{"formula": "triclinic antimony triazide", "sg": "P-1", "case": "(101) face", "xc": "r2SCAN+rVV10", "surface energy per unit area [J m-2]": 0.22}
{"formula": "orthorhombic BiSbS3", "sg": "Pnma", "xc": "r2SCAN+rVV10", "formation energy from the elements [eV per atom]": -0.39}
{"formula": "monoclinic Sr3Si2As4", "sg": "C2/c", "case": "element: Li", "xc": "the filling of voids (r2SCAN)", "moles of Li atoms taken up per mole of host formula units": 2}
{"formula": "trigonal SbTe2", "sg": "P-3m1", "case": "(01-11) face", "xc": "rev-vdW-DF2", "surface energy per unit area [J m-2]": 0.33}
{"formula": "trigonal CdPdAs4O12", "sg": "P-31m", "xc": "DFT (r2SCAN)", "shear modulus μ [GPa]": 76, "tensile modulus [GPa]": 197}
{"formula": "monoclinic AgAl3As2Te2", "sg": "Pm", "xc": "r2SCAN+rVV10", "volume [Å³/atom]": 26.2}
{"formula": "monoclinic InSbBr6", "sg": "C2", "xc": "r2SCAN+rVV10", "formation energy from the elements [eV per atom]": -0.82}
{"formula": "trigonal Li2ReBr6", "sg": "P-31m", "xc": "hybrid DFT (HSE06)", "calculated min. direct gap [eV]": 2.71}
{"formula": "tetragonal Be2SnSiAs4", "sg": "I-4", "case": "As-on-Sn antisite defect (As_Sn)", "xc": "the study of a defect (r2SCAN, against HSE06's band edges)", "defect formation energy (DFE) with E_F at the center of the band gap, under defect-favoring growth conditions [eV]": 0.76, "defect formation energy at mid-gap on the lowest-energy site under the most favorable growth conditions [eV]": 0.76}
{"formula": "hexagonal LaPt3Al2", "sg": "P6/mmm", "case": "(10-11) face", "xc": "DFT (r2SCAN)", "surface energy per unit area [J m-2]": 1.52}
{"formula": "rhombohedral Tm4N3Se", "sg": "R-3m", "case": "(01-15) face", "xc": "DFT (r2SCAN)", "surface energy per unit area [J m-2]": 1.23}
{"formula": "tetragonal Be2PbGeP4", "sg": "I-4", "xc": "DFT (r2SCAN)", "electronic contribution to the dielectric constant from r2SCAN": 11.82}
{"formula": "orthorhombic cadmium stannate", "xc": "a calculation of effective masses (r2SCAN on HSE06's structure, without spin-orbit coupling)", "m*_DOS,e [mₑ]": 0.18, "m*_DOS,h [mₑ]": 8.16, "average effective mass of holes [mₑ]": 2.96, "minimum energy separation to the next conduction band for states near the CBM [eV]": 2.93, "lightest principal electron mass [mₑ]": 0.18, "maximum directional electron effective mass [mₑ]": 0.20, "experiment": "Cd2SnO4 (phase not stated): electron mass = 0.34 m_e (film, 298 K, degenerate n-type, sputtered, method of four coefficients)"}
{"formula": "cubic Zr4Pt2C", "sg": "Fd-3m", "case": "(110) face", "xc": "DFT (r2SCAN)", "surface energy per unit area [J m-2]": 2.20}
{"formula": "CuAu-ordered Ga2AsP", "sg": "P-4m2", "case": "(112) surface", "xc": "r2SCAN+rVV10", "VBM depth below vacuum [eV]": 5.33}
{"formula": "Ag2GaTe3", "sg": "Cc", "case": "neutral Te vacancy", "xc": "r2SCAN+rVV10", "net moment change per monovacancy (ΔM_vac) [μ_B]": 0.00}